Calculated properties

| crystal | case | method | remark | result |
|---|---|---|---|---|
| Ru(0001) with 0.25 ML of O in hcp hollows, (2×2) | band of the rock of CH2 bonded to C and Zn (mixed with the rock of CH3 bonded to C; one mode per cell) at the reacting site after the step ZnEt2 → ZnEt* + Et*, in-plane cell area of 1.0 nm² | rev-vdW-DF2 | not checked against measurements; the product may have lower forms | surface-normal component of the infrared intensity per cell 0.0 km/mol |
| amorphous In-Ga-O with In:Ga = 1:1 | O atom (bonded to 2 In and 1 Ga at 1.85 to 2.13 Å) (the higher in coupling of 2 such), quenched structure 8, no defects | HSE06 on r2SCAN geometries | such values missed their lab check; a learned potential made the glass | NQCC C_Q for ¹⁷O 5.40 MHz |